First-principles data

CsK2VSe4 (I-42m) by r2SCAN+rVV10 => mean Bader basin volume (Cs) 41.9 Å³, mean Bader basin volume (K) 23.5 Å³, mean Bader basin volume (V) 11.0 Å³, mean Bader basin volume (Se) 45.7 Å³